Calculated properties

At the HSE06 level, monoclinic Lu2SiGeO7 [Cm, monoclinic] (remark: doubtful: it includes the strain energy of another functional's geometry) shows a ΔE_mix vs. C2/m Lu2Si2O7 and C2/m Lu2Ge2O7 of 5.523 meV per atom.